DFT results

[r2SCAN+rVV10] cubic lithium lead germanide Li2PbGe (No. 225): computed E_gap = 0.0 eV
[DD-r2SCANH with spin-orbit coupling] rhombohedral BiI3: computed E_gap = 2.3 eV [expt.: band gap 1.7 eV]